Simulation summary

| Compound | Case | Functional | Remark | Result |
|---|---|---|---|---|
| OH-terminated α-cristobalite SiO<sub>2</sub>(101) bearing 4.9 single Si–OH groups per square nanometer | C atom (in C4H10AlO; bonded to 3 H and C; one of 2 alike) of the adsorbed product of the step O-H* + AlMe2(OiPr) → O-AlMe(OiPr)* + CH4, coverage = 0.61/nm2 | PBEsol ΔSCF on r2SCAN+rVV10 geometries | not checked against measurements; the product may have lower forms | C 1s core-level shift (CLS) referenced to the C atom with 3 H and one C as neighbors in an isolated AlMe2(OiPr) molecule -0.47 eV |
| Ru(0001), with a quarter layer of O in hcp hollows (2×2) | C atom (bonded to 3 H and Ga; C-Ga 1.97 Å; one of 2 alike) of intact adsorbed GaMe3, coverage 0.99 per nm² | PBEsol ΔSCF on r2SCAN+rVV10 geometries | not checked against measurements; at best metastable, as a reacted form is lower | C 1s XPS chemical shift vs. gas-phase Ga(CH3)3 (C bonded to 3 H and Ga) after adding the surface's pre-adsorption work function -1.50 eV |
| pristine Mo(110) | C atom (bonded to O and Mo, and to 3 Mo of the surface; C-O 1.36 Å, C-Mo 2.51 Å, C-surface Mo 2.02 to 2.28 Å; one of 2 alike) of intact adsorbed Mo(CO)6, coverage = 0.89/nm2 | RPBE ΔSCF on r2SCAN+rVV10 geometries | not checked against measurements; partly dissociated, with a bond stretched by over 18% | chemical shift ΔE<sub>b</sub> of the C 1s photoelectron line after adding the work function of the surface without adsorbates, taking C attached to O and Mo in gas-phase Mo hexacarbonyl as zero -4.30 eV |
| hydroxylated monoclinic HfO2(-111), with 2.3 terminal OH and 2.3 bridging OH per nm² | C atom (in C6H6N; bonded to N and 2 C) of the adsorbed product of the step OH* + aniline → NHPh* + H2O, coverage 0.76 per nm² | PBEsol ΔSCF on r2SCAN+rVV10 geometries | not checked against measurements; the product may have lower forms | C 1s binding energy shift vs. C bound to N and 2 C in gaseous aniline -0.93 eV |